DFT results

Q: What does RPBE//rev-vdW-DF2 give for atomic N adsorbed on Ru(10-15) precovered with 8.9 NH per nm² (1.35 nm² cell) (remark: the same calculation in rev-vdW-DF2 missed its lab check on clean surfaces; the layer rearranges into a higher form than its reference, and a lower one may exist)?
A: The formation energy relative to NH3(g) and H2(g) is 1.60 eV and the change in adsorption energy relative to the clean surface (positive = weaker binding) is 1.52 eV.

Task: estimate the rev-vdW-DF2 result for CF2C(O)O on the (111) surface of iridium precovered with 5.8 oxygen atoms per nm² (cell cross-section 1.03 nm^2) (remark: this method missed its lab check on clean surfaces).
Answer: formation energy (gas-phase reference states: H2O, CH4, HF, H2) 4.27 eV and change in adsorption energy relative to the clean surface (positive = weaker binding) 0.28 eV

Q: What does RPBE//rev-vdW-DF2 give for SiHCl2 adsorbed on a Ni/Si-terminated NiSi(111) slab already carrying 1.9 Me-amd per nm² (1.54 nm² cell, Me-amd: N,N'-dimethylacetamidinate) (remark: the same calculation in rev-vdW-DF2 missed its lab check on clean surfaces; the layer rearranges into a higher form than its reference, and a lower one may exist; the search may have missed a lower arrangement of the layer)?
A: The formation energy w.r.t. HCl(g) + SiH4(g) + H2(g) is -2.24 eV.

Q: What does rev-vdW-DF2 give for atomic P adsorbed on Al/Cu-terminated θ-CuAl2(101) (remark: this method missed its lab check)?
A: The formation energy relative to PH3(g) and H2(g) is -0.80 eV.

Q: What does rev-vdW-DF2 give for Al(C2H5)Cp adsorbed on Al-terminated NiAl(100) (remark: this method missed its lab check; an adsorbate's ring lies on the surface, and has nearly left its metal)?
A: The formation energy relative to Al(s), CH4(g) and H2(g) is 4.98 eV.

Task: estimate the r2SCAN+rVV10//rev-vdW-DF2 result for C2H5 on the (111) surface of rhodium precovered with 6.0 chlorine atoms per nm² (cell cross-section 1.01 nm^2) (remark: the same calculation in rev-vdW-DF2 missed its lab check on clean surfaces; the slab's lower magnetic state isn't used).
Answer: formation energy relative to CH4(g) and H2(g) 1.16 eV and change in adsorption energy relative to the clean surface (positive = weaker binding) 0.21 eV

Task: estimate the optB88-vdW//rev-vdW-DF2 result for CHCCHCHC on Al/Cu-terminated η2-CuAl(001) (axis setting b < c < a) (remark: the same calculation in rev-vdW-DF2 missed its lab check).
Answer: formation energy relative to CH4(g) and H2(g) 6.45 eV